Calculated properties

alpha-AlF<sub>3</sub> (01-12) slab with one surplus AlF<sub>3</sub> formula unit on the surface, ligand transfer F* + AlCl3 → Cl* + AlFCl2, which hands Cl to the added Al atom (originally bonded to 5 F), A = 1.92 nm² per surface cell by rev-vdW-DF2//r2SCAN+rVV10 (remark: r2SCAN+rVV10 missed its lab check on barriers; a higher saddle may lie on the way; a lower path may exist; the barrier may be largely the molecule's release from another site) -> activation barrier (from the adsorbed state) 1.70 eV, transition-state energy (relative to the separated reactants) -0.40 eV, reverse barrier (from the adsorbed products) 0.83 eV
Ge(111) with a full layer of F, one on each top Ge atom, etch step (*Ge)3GeF + H2O(g) + H2O(g) → (*Ge)3Ge(OH) + HF(g) + H2O(g) (H2O replacing F, with a second H2O as the proton's relay), A = 1.25 nm² per surface cell by ωB97M-V//r2SCAN+rVV10 (remark: r2SCAN+rVV10 missed its lab check on barriers) -> activation barrier (from the adsorbed state) 0.16 eV, transition-state energy (relative to the separated reactants) -0.90 eV, reverse barrier (from the adsorbed products) 0.17 eV, overall barrier (largest rise from any state to a later one, desorption included) 1.19 eV
α-cristobalite SiO<sub>2</sub>(101) slab with 4.9 single Si–OH groups per square nanometer of surface, reaction O-SiH2(NMe2)* + NH3 → O-SiH2(NH2)* + HNMe2 (co-reactant's ligand exchange; following O-H* + SiH2(NMe2)2 → O-SiH2(NMe2)* + HNMe2; the grafted Si is bonded to one O of the surface), lateral cell size 1.63 nm² by rev-vdW-DF2//r2SCAN+rVV10 (remark: r2SCAN+rVV10 missed its lab check on barriers; a higher saddle may lie on the way) -> activation barrier (from the adsorbed state) 0.72 eV, transition-state energy (relative to the separated reactants) 0.09 eV, reverse barrier (from the adsorbed products) 0.39 eV, overall barrier (largest rise from any state to a later one, desorption included) 0.78 eV
Zn<sub>2</sub>SiO<sub>4</sub> (amorphous), reaction Si-O + NH3 → Si-NH2 + H-O of one molecule with one Si-O bond, attack on Si with 4 O ligands, at one bond of length 1.6 Å selected for a low TS, leaving O attached to 1 Si and 1 Zn at 109° relative to the bond by PBE0-D3(BJ) on r2SCAN+rVV10 geometries (remark: barely checked against measurements; a learned potential made the glass; other bonds change too; probably about 0.2 eV too low, to judge by coupled cluster on molecules; the search is unsure in glasses with a metal; includes the molecule's move from another atom, where it may react more easily; leaves out any barrier to the bond's final parting) -> activation barrier (from the molecule's lowest state beside the bond) 1.08 eV
clean (111)A surface of GaAs with 2×2 reconstruction, reaction Sb(CH3)3(g) → Sb(CH3)2* + CH3* (dissociative adsorption; Sb(CH3)2 goes to the Ga atom and CH3 to the As atom) at two bonded surface atoms (bare Ga and bare As), lateral cell area of 1.66 nm² by HSE06-D3(BJ)//r2SCAN+rVV10 (remark: r2SCAN+rVV10 missed its lab check on barriers; a structure isn't fully relaxed) -> activation barrier (from the adsorbed state) 2.74 eV, transition-state energy (relative to the separated reactants) 1.67 eV, reverse barrier 2.17 eV
hydroxylated rutile SnO<sub>2</sub>(110) with 4.7 on-top OH and 4.7 bridging OH per square nanometre, reaction O-Ga(NMe2)2* + H2O → O-Ga(NMe2)(OH)* + HNMe2 (co-reactant's ligand exchange; following O-H* + Ga(NMe2)3 → O-Ga(NMe2)2* + HNMe2; the grafted Ga is bonded to one O and one OH of the surface), lateral cell area of 1.29 nm² by RPBE//r2SCAN+rVV10 (remark: r2SCAN+rVV10 missed its lab check on barriers; a barrierless path may exist; a structure isn't fully relaxed; charge probably enters the slab's conduction band, so it's sensitive to the k-mesh and method; sensitive to the slab's thickness; the reference surface relaxed to a lower form; the starting surface has a lower form; the surface rearranged as it relaxed) -> activation barrier (from the adsorbed state) 0.52 eV
clean Cu(110), reaction Ti(NMe2)4 → Ti(NMe2)3* + NMe2* (dissociative adsorption), lateral cell area of 1.08 nm² by RPBE//r2SCAN+rVV10 (remark: r2SCAN+rVV10 missed its lab check on barriers; a structure isn't fully relaxed; crowded by its periodic images) -> activation barrier (from the adsorbed state) 0.75 eV, transition-state energy (relative to the separated reactants) 2.10 eV, reverse barrier 0.50 eV, overall barrier (largest rise from any state to a later one) 2.10 eV
amorphous Si<sub>40</sub>C<sub>44</sub>H<sub>60</sub> (SiC:H, [H] = 42 at.%), reaction Si-CH3 + H2S → Si-SH + CH4 of one molecule with one Si-CH3 bond, for the bond with the lowest-lying transition state identified by r2SCAN on r2SCAN+rVV10 geometries (remark: barely checked against measurements; the glass is a bond-switching model; probably about 0.2 eV too low, to judge by coupled cluster on molecules) -> activation barrier (from the molecule's lowest state beside the bond) 1.94 eV
β-Si<sub>3</sub>N<sub>4</sub>(0001) with a NH<sub>2</sub> coverage of 6.0 nm⁻² and a NH coverage of 6.0 nm⁻², etch step (*N)2Si(OH)2 + H3PO4(g) → (*N)Si(OH)2(OPO(OH)2)···*NH (H3PO4 adding across the Si-N back bond; once the site has reacted with 1 H2O; the site also has a dative bond to *NH2), A = 1.50 nm² per surface cell by ωB97M-V//r2SCAN+rVV10 (remark: r2SCAN+rVV10 missed its lab check on barriers; a higher saddle may lie on the way) -> activation barrier (from the adsorbed state) 0.90 eV, transition-state energy (relative to the separated reactants) -0.57 eV, reverse barrier (from an intermediate) 0.48 eV, overall barrier (largest rise from any state to a later one) 0.90 eV
clean InP(111)A-2×2, reaction PH2C(CH3)3(g) → PHC(CH3)3* + H* (dissociative adsorption; PHC(CH3)3 goes to the In atom and H to the P atom) at two bonded surface atoms (bare In and bare P), 1.80 nm² cell by HSE06-D3(BJ)//r2SCAN+rVV10 (remark: r2SCAN+rVV10 missed its lab check on barriers) -> activation barrier (from the adsorbed state) 1.16 eV, transition-state energy (relative to the separated reactants) 0.18 eV, reverse barrier 1.05 eV
3C-SiC(001)-2×1 with H on all other surface sites, reaction SiH3* + H* → SiH2* + H2(g) (elimination from an adsorbed fragment; the group's H leaves with the other site's H) at the two atoms of one dimer (Si-SiH3 and Si-H), lateral cell area of 1.52 nm² by rev-vdW-DF2//r2SCAN+rVV10 (remark: not checked against measurements) -> activation barrier 2.63 eV
hydroxyl-covered α-Al<sub>2</sub>O<sub>3</sub>(0001) surface bearing 15.3 bridging OH groups nm⁻², reaction O-H* + (O)2AlEt* → (O)3Al* + C2H6 (later ligand exchange; following O-H* + AlEt3 → O-AlEt2* + C2H6 and then O-H* + O-AlEt2* → (O)2AlEt* + C2H6; the grafted Al is bonded to two O and one OH of the surface), lateral cell area of 1.37 nm² by RPBE//r2SCAN+rVV10 (remark: r2SCAN+rVV10 missed its lab check on barriers) -> activation barrier 1.11 eV, reverse barrier (from the adsorbed products) 1.51 eV